First-principles data

Calculations on an H-occupied O vacancy in amorphous In-Sn oxide with In:Sn = 5:1 with DD-PBE0 (remark: a learned potential made the glass; not checked against measurements) yield a site-to-site variation (standard deviation) of the reaction energy per H, vacancy (q = 0) filled from H2 gas to give the filled vacancy (q = +1), Fermi level at CBM of 0.88 eV and a site-to-site variation (standard deviation) of the reaction energy per H, vacancy (q = +2) filled from H2 gas to give the filled vacancy (q = +1), Fermi level at CBM of 0.43 eV.
Calculations on an O vacancy holding one H in amorphous In-La oxide (In:La = 5:1) with r2SCAN meta-GGA (remark: a learned potential made the glass; not checked against measurements) yield a site-to-site variation (standard deviation) of the reaction energy per H, vacancy (q = 0) filled from H2 gas to give the filled vacancy (q = +1), Fermi level at CBM of 0.32 eV and a site-to-site variation (standard deviation) of the reaction energy per H, vacancy (q = +2) filled from H2 gas to give the filled vacancy (q = +1), Fermi level at CBM of 0.16 eV.